{"compound": "Co2N", "space_group": "Pnnm", "system": "+1.6% biaxial strain in the (001) plane", "method": "DFT (r2SCAN)", "density of states within about 0.2 eV of the Fermi level [states/eV per atom]": 0.803, "energy relative to the unstrained cell [meV/atom]": 5.753, "mean in-plane stress, positive in tension [GPa]": 6.360}
{"compound": "La6As3P", "space_group": "Cm", "system": "+1.5% strain applied along the [100] axis", "method": "BEEF-vdW", "density of states within about 0.2 eV of the Fermi level [states/eV per atom]": 0.879, "energy relative to the unstrained cell [meV/atom]": 1.053, "uniaxial stress, positive in tension [GPa]": 0.631}